Calculated properties

1. monoclinic HfO2 (space group P21/c), N on O's site next to Zr on Hf's site, charge 0, spin 1/2, on the O site with 3 Hf at a mean 2.08 Å, about C1 symmetry, nucleus: Hf with 6 O at 2.04 to 2.23 Å and 1 N at 2.10 Å, 2.1 Å from the atom with the most spin: DD-PBE0 on HSE06 geometries (remark: this charge is never the stable one; the isotropic part lacks core polarization) ¹⁷⁷Hf Fermi contact hyperfine interaction -23.6 MHz, ¹⁷⁷Hf dipolar HFC A_dip (A∥ = A_iso + 2A_dip) -0.85 MHz